DFT results

Compound	Space group	Case	Theory	Theoretical direct band gap [eV]	experiment
As1 Cl4 Sb3 Te4	Cm, no. 8	-3% (001) biaxial strain	DD-RSH-CAM	1.381	-
CdSiP2	I-42d	+1.5% uniaxial strain along [100], other dimensions held	r²SCAN	1.598	unstrained CdSiP2 (chalcopyrite, I-42d): smallest direct gap = 2.71 eV (90 K, thermoreflectance)
GeF4	I-43m	at 2 GPa	SOGGA	5.781	-
Cu2ZnSiS4	Pmn21	at 10 GPa	mTASK	3.023	Cu2ZnSiS4 (wurtz-stannite, Pmn21) at ambient pressure: smallest direct gap = 3.39 eV (single crystal, E perpendicular to c, extrapolated to 0 K, piezoreflectance)
CaSnSe2	R-3m	-	evGW@r2SCAN	1.598	-
Al4 In2 P3 Sb3	P3m1, no. 156	-1% (11-20) biaxial strain	B1WC	0.385	-
Al1 In1 O3	P63/mmc, no. 194	-	WC	2.449	-
ordered CdS0.75Te0.25	P-4m2, no. 115	-	B1WC	1.403	-
GeSi3	C2/m	-	HISS	1.692	-
Ca1 O6 Sb2 Sn1	R3, no. 146	-	r2SCAN0+SOC	5.334	-
InAlN2	R-3m	at 3 GPa	HSE	3.678	Al0.5In0.5N (alloy, wurtzite, P63mc): optical gap = 2.56 eV (film, sputtered on sapphire, degenerate n-type 10^20-10^21 cm-3, Burstein-Moss shifted)
Ba1 Na4 Sb2	R-3m, no. 166	-	GW (G0W0 from HSE06)	1.599	-
Pb5SSe4	R3m	-	GGA-PBEsol	1.061	-
TiSiC2	P3m1	-	TASK	1.410	-
cesium hexafluorohafnate	P-3m1, no. 164	-	WC	7.423	-
Au1 Cu1 I4 Rb1 Tl1	C2, no. 5	-	r2SCAN+D3(BJ)	2.616	-